| Compound | Space group | Case | measured | Functional | Remark | Result |
|---|---|---|---|---|---|---|
| Na₂GeBr₄ | #65 | - | - | GGA-PBEsol | - | calculated E_g (direct) 2.975 eV |
| K₂YBiS₄ | #10 | +1.5% [100] uniaxial strain | - | GW (G0W0 from r2SCAN) | - | calculated E_g (direct) 3.420 eV |
| ordered In₀.₆Al₀.₄As | #160 | +4.5% [0001] uniaxial strain | - | r2SCAN50 | - | calculated E_g (direct) 2.899 eV; E_strain 20.27 meV/atom; tension-positive uniaxial stress 5.700 GPa |
| Cd₄HgSe₂Te₃ | #44 | - | - | DFT-LDA | doubtful: the gap is so narrow that the bands may be crossed or inverted | calculated E_g (direct) 0.064 eV |
| CsSnH | #40 | shear strain of +0.75% between the [010] and [100] directions | - | GW (G0W0 from r2SCAN) | - | calculated E_g (direct) 1.563 eV |
| KCuCl₂ | #166 | biaxially strained by -1% in the (0001) plane | - | B1WC | - | calculated E_g (direct) 4.941 eV |
| silver cadmium iodide (Ag₂CdI₄) | #111 | - | - | optB88-vdW | - | calculated E_g (direct) 1.601 eV |
| Sr₂CN₂F₂ | #164 | -0.5% [11̄00] uniaxial strain | - | GGA-PBEsol | - | calculated E_g (direct) 3.778 eV |
| In₂GaAl₃N₆ | #157 | - | - | r²SCAN | - | calculated E_g (direct) 1.961 eV |
| ordered Hg₀.₈Cd₀.₂S | #160 | lattice fixed to that of Hg₄ZnS₅ | - | HSE | - | calculated E_g (direct) 0.692 eV |
| beta-Ga2O3 | C2/m | -1.5% biaxial strain in the (010) plane | unstrained Ga2O3 (β, C2/m): smallest direct gap = 4.9 eV (ARPES) | HSE | - | calculated E_g (direct) 4.303 eV; E_strain 5.652 meV/atom; mean in-plane stress σ_∥ (positive = tensile) -5.806 GPa |
| Cd2Zn3Te5 | I-4m2 | +3.6% shear strain between [100] and [001] | Cd0.4Zn0.6Te (alloy, zinc blende, F-43m): optical gap = 1.7 eV (film, direct; thermally evaporated, annealed at 400 C in Ar, UV-VIS-NIR spectroscopy) | rVV10 | - | calculated E_g (direct) 0.468 eV |